Computed values

1. PaRhSn [F-43m]: PBEsol volume 23 Å³ per atom
2. Y2Zn3Si [P6/mmm]: r2SCAN+rVV10 volume 20 Å³ per atom
3. Cs2ZnGeCl6 [R3m]: r2SCAN+rVV10 density 3.08 g/cm³, energy above competing phases 85 meV/atom, cohesive energy 3.16 eV/atom
4. Pt5ZnP [P4/mmm]: r²SCAN calculated band gap 0.0 eV